Simulation summary

Pb2ZrTiO6 [R3m], Rh on Ti's site by r2SCAN => nearest-neighbour distance d_NN of Rh (neighbour: O), charge +2 1.91 Å, Rh off-site displacement, q = +2 0.11 Å, nearest-neighbour distance d_NN of Rh (neighbour: O), charge +1 1.86 Å, Rh off-site displacement, q = +1 0.12 Å, nearest-neighbour distance d_NN of Rh (neighbour: O), charge 0 1.97 Å, Rh off-site displacement, q = 0 0.11 Å